DFT results

Ag5Pd2 in C2/m, neutral palladium vacancy, silver-rich, 28 atoms/cell; optB88-vdW (remark: doubtful: it includes the strain energy of another functional's geometry); defect formation energy: 0.70 eV
kaliochalcite (KH3Cu2S2O10), neutral oxygen vacancy (site 3 of 4), relative to the pure elements, supercell of 36 atoms; r2SCAN+D3(BJ); defect formation energy: 2.98 eV
GaCsSe2 in C2/c, neutral gallium vacancy, relative to the pure elements, supercell of 32 atoms; DFT-r2SCAN; defect formation energy: 3.88 eV
ZnPd2CoSc4 in R-3m, neutral cobalt vacancy, relative to the pure elements, supercell of 32 atoms; DFT-HSE06 (remark: doubtful: it includes the strain energy of another functional's geometry); defect formation energy: 0.49 eV
antiperovskite InLa3O, neutral oxygen vacancy, relative to the pure elements, supercell of 40 atoms; DFT-PBEsol; defect formation energy: 7.08 eV
AlCu4Au5 in P4/mmm, neutral copper vacancy (next to 8 Au and 6 Cu), relative to the pure elements, supercell of 40 atoms; PET-MAD-S 1.6 (machine-learned potential); defect formation energy: 0.54 eV
Sb3Te2 in R-3m, neutral Sb vacancy (6-fold site), 65-atom cell, Te-rich; DFT (LDA) (remark: doubtful: it includes the strain energy of another functional's geometry); defect formation energy: 2.21 eV
SnCuAg2Se4 in I-4, neutral silver self-interstitial, relative to the pure elements, supercell of 32 atoms; DFT-PBEsol; defect formation energy: 0.28 eV
Y2ZrZn3 in P-3m1, neutral Zr-on-Zn antisite (8-fold site), 36-atom cell, from the pure elements; DFT-r2SCAN; defect formation energy: 1.77 eV
ZnCd5Se6 in P3m1, neutral selenium vacancy (site 5 of 6), relative to the pure elements, supercell of 36 atoms; PET-OMat-S (machine-learned potential); defect formation energy: 2.79 eV
Ca3CuIn3Si2 in P31m, neutral Si-on-In antisite, 27-atom cell, from the pure elements; r2SCAN+D3(BJ); defect formation energy: 0.70 eV
Ga4In3P6As in Cm, neutral arsenic on the gallium site (site 4 of 4), relative to the pure elements, supercell of 28 atoms; DFT-PBEsol; defect formation energy: 2.26 eV
Ba3Ag8Ga3 in P-1, neutral Ag vacancy (next to 4 Ag, 5 Ba and 1 Ga), 28-atom cell, from the pure elements; DFT-HSE06 (remark: doubtful: it includes the strain energy of another functional's geometry); defect formation energy: 0.34 eV
PtRb2Br2I4 in I4/mmm, neutral bromine self-interstitial, relative to the pure elements, supercell of 36 atoms; WC (remark: doubtful: it includes the strain energy of another functional's geometry); defect formation energy: -0.24 eV
Al2In2AsSb3 in Pm, neutral arsenic on the aluminum site (next to 1 As and 3 Sb), relative to the pure elements, supercell of 32 atoms; DFT-r2SCAN; defect formation energy: 1.77 eV
Zn4YMg in P6/mmm, neutral magnesium self-interstitial, relative to the pure elements, supercell of 36 atoms; DFT (LDA) (remark: doubtful: it includes the strain energy of another functional's geometry); defect formation energy: 0.56 eV